Computed values

tetragonal Au2RhMg3 (P4/mmm)
functional: r2SCAN meta-GGA
unscreened plasma energy of free electrons: 6.59 eV
least unscreened plasma energy over polarisations: 6.25 eV
lowest plasmon: 7.31 eV
plasmonic quality −ε1/ε2 at 633 nm: 1.5
sunlight absorbed by an opaque piece: 23 %
daylight through a 10 nm film: 31 %

monoclinic PtRu5Nb6 (C2/m)
functional: r2SCAN meta-GGA
unscreened plasma energy of free electrons: 3.72 eV
least unscreened plasma energy over polarisations: 3.10 eV
lowest plasmon: 11.85 eV
sunlight absorbed by an opaque piece: 37 %
daylight through a 10 nm film: 11 %
width of hyperbolic range: 0.00 eV